1. otherwise H-covered Ge(001)-2×1, reaction GeH2* → Ge* + H2(g) (elimination from an adsorbed fragment; the group's H leaves with one of its own H atoms) bridging neighbouring atoms of two dimers in one row (Ge and Ge), 2.56 nm² cell: ωB97M-V//r2SCAN+rVV10 (remark: not checked against measurements) reaction energy ΔEr to the isolated products 0.68 eV, reaction energy, final state = products on the surface before desorption 0.65 eV, desorption energy E_des (gaseous product) 0.03 eV
2. H_i near the interfaces of ZrO2 with a SiO2 interlayer on Si(001), 1.0 Å into the amorphous ZrO2 from interface 3, the second interface of SiO2 with ZrO2, bonded to 1 O at charge +1, bonded to 2 Zr at charge -1, Fermi level at the VBM of Si, against H2 molecules: HSE (remark: one site in one model; the H stays a proton, with its electrons on the stack's own atoms; not checked against measurements) E^f (q = 0) 1.74 eV
3. α-arsenic selenide, gold at the arsenic position, 4e Wyckoff site, 3 Se neighbours, mean distance 2.43 Å: r2SCAN+rVV10 with HSE06 band edges (remark: spin-orbit coupling matters here, and is left out; less sure for a partly filled d or f shell; a lower state may be missing) charge-state transition level (-/0) referenced to the VBM 0.84 eV, charge-state transition level (-/0) under the CBM 1.16 eV
4. anatase titania, cobalt at the titanium position, charge -2, spin 3/2, about C2 symmetry, nucleus: O with 2 Ti at 1.83 to 1.92 Å and 1 Co at 2.02 Å, 2.02 Å from the atom with the most spin, mean of 2 alike: HSE p-projected spin magnetization within the atom's PAW sphere 0.020 electrons